Computed values

We ran rev-vdW-DF2 on rhombohedral Mn2PBr [R3m, No. 160] and found that its average Fermi velocity is 2.034 10⁵ m/s and its largest on-site spin moment is 3.464 μ_B.